Calculated properties

- α-cristobalite SiO₂(101) surface with 4.9 single silanol groups per nm², C atom (in C16H36MgN4; bonded to 3 H and C; C-C 1.50 Å; one of 2 alike) of reacted bis(N,N'-diisopropylacetamidinato)magnesium (turned into C16H36MgN4 (with H2 from the slab, on O)), surface coverage 0.61 nm⁻²: PBEsol ΔSCF on r²SCAN+rVV10 geometries (remark: its lab check passed, but had no case like this; other products may be lower) C 1s core ionization energy (relative to the vacuum level of the surface with no adsorbate, calibrated using one experimental peak) 291.50 eV